Computed values

We ran PET-OMat-S (machine-learned potential) on Sc6HfZrCu4 [I4/mmm] and found that its formation energy from the elements is -0.17 eV per atom.